Within DFT-HSE06, a TiN(001)/a-SiO2/TiN(001) stack with 1.7 additional O atoms per nm² (interface (1)) (remark: one small model of the interface; this method failed its lab check) is found to have a SBH for electrons at the metal/oxide contact of 2.65 eV. a stack of monoclinic HfO2(010) between W(110) electrodes (interface 1) was studied in DFT-r2SCAN (remark: one small model of the interface; the same calculation in HSE06 failed its lab check), where its SBH for electrons at the metal/oxide contact equals 1.04 eV. Within LAK, a TiN(001)/a-HfO2/TiN(001) stack with 5.2 additional O atoms per nm² (interface (1)) (remark: one small model of the interface; the same calculation in HSE06 failed its lab check) is found to have a SBH for electrons at the metal/oxide contact of 2.44 eV. Within DFT-PBEsol, a stack of orthorhombic Hf0.5Zr0.5O2 between W(001) electrodes with 6.0 more O per nm² (interface (2)) (remark: one small model of the interface; the same calculation in HSE06 failed its lab check) is found to have a SBH for electrons at the metal/oxide contact of 1.40 eV. Within DFT-PBEsol, a stack of monoclinic HfO2(010) between Pt(111) electrodes (interface (1)) (remark: one small model of the interface; the same calculation in HSE06 failed its lab check) is found to have a SBH for electrons at the metal/oxide contact of 1.93 eV. a stack of monoclinic HfO2(001) between TaN(001) electrodes (interface (1)) was studied in DFT-HSE06 (remark: one small model of the interface; this method failed its lab check), where its SBH for electrons at the metal/oxide contact equals 0.96 eV. Within DFT-r2SCAN, a stack of monoclinic ZrO2(010) between TiN(001) electrodes with 5.5 more O per nm² (interface (2)) (remark: one small model of the interface; the same calculation in HSE06 failed its lab check) is found to have a SBH for electrons at the metal/oxide contact of 1.52 eV. Within DFT-r2SCAN, a stack of amorphous Ta2O5 between TiN(001) electrodes with 5.2 more O per nm² (interface 2) (remark: one small model of the interface; the same calculation in HSE06 failed its lab check) is found to have a SBH for electrons at the metal/oxide contact of 1.66 eV.